First-principles data

The reaction O-SiH(OH)2* + H2O → O-Si(OH)3* + H2 (co-reactant's ligand exchange; following O-H* + SiH(NMe2)3 → O-SiH(NMe2)2* + HNMe2 and then O-SiH(NMe2)2* + H2O → O-SiH(NMe2)(OH)* + HNMe2 and then O-SiH(NMe2)(OH)* + H2O → O-SiH(OH)2* + HNMe2; the grafted Si is bonded to one O of the surface) on α-cristobalite SiO2(101) with a single-silanol density of 4.9 nm⁻² (1.63 nm² cell) was studied in transition-state theory on HSE06-D3(BJ)//r2SCAN+rVV10 with a ωB97M-V cluster correction (remark: r2SCAN+rVV10 missed its lab check on barriers; a higher saddle may lie on the way), where its log10 of the rate of crossing the barrier in s⁻¹ (from the gas at 1 Torr, per free site, 100 °C) equals -14.3, its log10 of the rate of crossing the barrier in s⁻¹ (from the gas at 1 Torr, per free site, 200 °C) equals -10.9, its log10 of the rate of crossing the barrier in s⁻¹ (from the gas at 1 Torr, per free site, 300 °C) equals -8.6, its log10 of the rate of crossing the barrier in s⁻¹ (from the gas at 1 Torr, per free site, 400 °C) equals -7.0, its log10 of the rate constant of crossing the barrier in s⁻¹ (from the adsorbed state, 100 °C) equals -12.6 and its log10 of the rate constant of crossing the barrier in s⁻¹ (from the adsorbed state, 200 °C) equals -7.3.